formula  symmetry  case  functional  remark  result
AlBiO3  P4mm, No. 99  Hg_Al, substitution level 1/8  optB86b-vdW  doubtful  total magnetization of the cell 0.017 Bohr magnetons; maximum spin magnetic moment on a single atom 0.001 Bohr magnetons
SZr3  Cmcm, No. 63  Cl_S, substitution level 1/6  HSEsol  -  density of states within about 0.4 eV of the Fermi energy 0.511 states/eV per atom
IrCo4Al5  P4/mmm  (110) surface, 4.1 Å film  HSE06 hybrid DFT  -  work function Φ 4.70 eV
AgSnY  P63mc, No. 186  (10-10) surface, film thickness 8.1 Å  WC  -  density of states within about 0.2 eV of the Fermi energy 0.544 states/eV per atom
NiS3SnTi  -  Bi_Sn in a sheet, substitution level 1/6  DFT-LDA  -  density of states within about 0.4 eV of the Fermi energy 0.416 states/eV per atom
As2Ga2InSb  I-4m2, No. 119  -  SevenNet-l3i5 (machine-learned potential)  -  mean atomic volume 27.6 Å³ per atom
GeMn2  I4/mmm, No. 139  (100) surface, film thickness 8.8 Å  HSE06 hybrid DFT  doubtful: it includes the strain energy of another functional's geometry  γ_surf 1.03 J/m²
CdPb3SSeTe2  Fmmm, No. 69  -  DFT (PBEsol)  doubtful: the cell and its end members may not have kept one structure  mixing enthalpy with respect to Pmmm Pb4SSeTe2 and Pmmm Cd4SSeTe2 -6.913 meV/atom
Au2Sn3  R-3c, No. 167  -  HSEsol+SOC  -  calculated bandgap energy 0.00 eV
AlCTa2 MAX phase  P63/mmc, No. 194  Be_Al, dopant: Be, 12.5%  TM  -  density of states within about 0.4 eV of the Fermi energy 0.306 states/eV per atom
Co3Ni  I4/mmm, No. 139  (100) surface, film thickness 3.5 Å  DFT (PBEsol)  -  magnetization M 1.55 μB per atom
molybdenite (MoS2)  P63/mmc, No. 194  Br_S, substitution level 1/16  r2SCAN+D3(BJ)  -  unit-cell parameter a 3.180 Å; lattice parameter c 12.42 Å; average distance from the dopant site to its 3 nearest neighbors 2.643 Å; ΔV_atom/V_atom 1.383 %